First-principles data

AM05 run on Ca3Au3PSb2 (P-6, #174) finished: electronic density of states near the Fermi level (within about 0.4 eV) = 0.139 states/eV per atom
GGA-PBEsol run on HfZrO4 (001) (P21/c, #14), 10.7 Å thick finished: electron affinity χ = 3.0 eV